We ran PBEsol on layered hexagonal AlN doped with 25 cat% Sc, held flat (epitaxially strained to the (0001) plane of the wurtzite phase at -3% biaxial strain, single Al₃₆Sc₁₂N₄₈ SQS) (remark: the same calculation in HSE06 missed its lab check) and found that its theoretical bandgap (counting any defect levels) is 1.70 eV.